{"formula": "tetragonal Zr3Ag2", "sg": "I4/mmm", "xc": "r2SCAN", "average net Bader charge per Zr atom [e]": 0.50, "average net Bader charge per Ag atom [e]": -0.75}